crystal  case  theory  remark  result
Al(N(CH₃)₂)F* decomposition to Al(N(CH₃)₂)* + F* on the aluminum-terminated (110) surface of Al₃Ti  -  harmonic transition-state theory on optB88-vdW//rev-vdW-DF2  the same calculation in rev-vdW-DF2 missed its lab check on barriers  log10 of the forward rate coefficient in s⁻¹ at 200 °C 1.8; log10 of the forward rate coefficient in s⁻¹ at 300 °C 3.7; log10 of the forward rate coefficient in s⁻¹ at 400 °C 5.1; log10 of the reverse rate constant in s⁻¹ at 300 °C, per site at unit coverages 12.0
baddeleyite-type hafnium oxide  Si(Hf)–Nᵢ, charge +1, C1 symmetry, local vibrational mode: the highest of 4  PBEsol at r²SCAN's lattice  its lab check passed, but had no case like this  mode frequency (harmonic) 999 cm-1
gaseous ZrMe3  name: trimethylzirconium  PBE0-D3(BJ)//ωB97X-D3(BJ)  not checked against measurements  IP_vert 6.48 eV; AIE 6.27 eV; EA_v 0.27 eV; adiabatic electron affinity E_ea 0.38 eV; vertical electron detachment energy of the anion 0.39 eV
gas-phase dissociative electron attachment e⁻ + CrO2Me2 → CrO2Me + CH3⁻  -  r²SCAN-D4//ωB97X-D3(BJ)  not checked against measurements; the double hybrid and the other functionals disagree  0 K thermochemical threshold energy 2.56 eV